Rb3ClBr2 [P-3m1], on the lattice of Cs3ClBr2 by r²SCAN (remark: without LO-TO splitting) → highest zone-center phonon 110 cm⁻¹
Sr4O2SBr2 [#12] by r²SCAN (remark: without LO-TO splitting) → highest zone-center phonon 486 cm⁻¹